- Cd2GeSe4 in I-4: rev-vdW-DF2 (remark: doubtful: it includes the strain energy of another functional's geometry) total energy with respect to the Aem2 structure -58.68 meV atom⁻¹